| formula | case | functional | remark | result |
|---|---|---|---|---|
| free-standing (001) slab of polar orthorhombic (Pca21) Hf0.5Zr0.5O2 with 6 cation layers | P ∥ c, alternating Hf/Zr planes, 1 H2O(ads) per face and 1 H⁺ moved (P+ face → P− face) per 26 Å² | one-shot HSE06 on r2SCAN+rVV10 orbitals and geometries | not checked against measurements; rough, as the bare film leaves this phase | reaction energy ΔE_rxn for H2O uptake (per cell, bare-film reference, negative if downhill) -2.371 eV |
| a free-standing (001) film of 6 cation layers cut from polar orthorhombic (Pca21) HfO2 | polar axis c, with 2 NH3 taken up on each face per 26 Å² cell, faces named by its polarization as cut | LDA on r2SCAN+rVV10 geometries | not checked against measurements; the film left that phase as it relaxed, and what it became depends on the search; rough, as the bare film leaves this phase | E_ads per NH3 on the clean slab (negative if exothermic) -1.486 eV |
| unsupported w-ZnO(0001) film (P6_3mc, 6 cation layers) | 2×2 slab, F⁻ on the positive side and H⁺ on the negative side, each at a coverage of 2 per 36 Å² | r2SCAN on r2SCAN+rVV10 geometries | not checked against measurements; rough, as the bare film leaves this phase | reaction energy relative to the bare film per pair of charges added to the surfaces, with uptake of HF (negative if favorable) -3.194 eV |
| free-standing (001) slab of polar orthorhombic (Pca21) ZrO2 with 6 cation layers | polar c axis, 1 O replaced by 2 F apiece on each surface per 27 Å² cell, faces labeled by the as-cut polarization | PBEsol on r2SCAN+rVV10 geometries | not checked against measurements; the film left that phase as it relaxed, and what it became depends on the search; rough, as the bare film leaves this phase | reaction energy relative to the bare film per O replaced by 2 F, consuming HF and releasing H2O (negative if favorable) -2.922 eV |